crystal	space group	system	functional	remark	ΔQ (-2/-3) [amu^½ Å]	largest shift in atomic position between the relaxed -2 and -3 charge states [Å]
monoclinic hafnium oxide	No. 14	interstitial N, N↑ − N↓ equivalent to 1 μB at q = -2 and 0 μB at q = -3	HISS	one charge is never the lowest (negative U); the same atoms are lower as another defect	7.49	0.46